DFT results

a-SiO₂ (4.1 OH/nm²), Mo(C6H6)2 adsorbed on a full inhibitor layer of (dimethylamino)trimethylsilane (bound by SiMe3(NMe2) + H* → SiC3H9* + C2H7N; 2.8 per nm²), less one molecule per cell,, 1.45 nm² surface unit cell, gas-phase pressure of 10 Pa by transition-state theory on rev-vdW-DF2//r²SCAN+rVV10 (remark: not checked against measurements; a structure isn't fully relaxed; one patch of a glass that a learned potential made; the slab has a lower form; with estimated vibrations) -> log10 θ_eq of the intact molecule at 250 °C, neglecting reactions -7.2